Simulation summary

Formula & Space group & Functional & Density ρ [g/cc] & Signed distance to the hull of all other phases (positive above) [meV atom⁻¹] & Cohesive energy per atom [eV atom⁻¹] & Electronic density of states at the Fermi level N(EF) [per eV per atom] \\
\hline
orthorhombic Pd3Fe2 & No. 63 & r²SCAN & 10.10 & 33 & 4.44 & 0.52 \\